Simulation summary

Lu$_{3}$Ni$_{2}$Ge$_{3}$ (Cmcm)
functional: r²SCAN
permittivity at 633 nm (ε1): 3.5
permittivity at 633 nm (ε2): 18

MnFe$_{2}$(PO$_{4}$)$_{3}$ (C2/c)
functional: r2SCAN+U
electron mass (along b): 9.6 m_e
electron mass (at 3° from a): 16 m_e

C11H9Cl2N3O (P-1)
functional: r2SCAN+rVV10
volume: 10.9 Å³/atom

Mn3SnO6 (Pc)
functional: r2SCAN+U
gap slope with pressure: -7.1 meV/GPa
theoretical gap slope with log volume: 1.00 eV
theoretical least direct gap slope with log volume: 0.90 eV
log moment slope with log volume: 0.19
hydrostatic bulk modulus: 140 GPa

Mg3PtIn3Ge2 (P-62m)
functional: r²SCAN
absorption of a small sphere in water (400 to 700 nm): 9.6 μm²/μm³
absorption of a small sphere in water (700 to 1350 nm): 2.9 μm²/μm³

Ba6Zn6HfS14 (I4/mcm)
functional: r²SCAN
field gradient Vzz (Hf): -0.14 ×10²¹ V/m²
field gradient's asymmetry (Hf): 0.00
quadrupole coupling size (Hf): 11.4 MHz
highest NQR line (Hf): 2.44 MHz

Zr3GeTe3 (I4132)
functional: r2SCAN+rVV10
states at the Fermi level: 0.39 per eV per atom

Au$_{2}$InGaO$_{6}$ (C2/c)
functional: r²SCAN
nearest neighbours (Ga–O): 1.95 Å
nearest neighbours (Au–O): 1.98 Å
nearest neighbours (In–O): 2.15 Å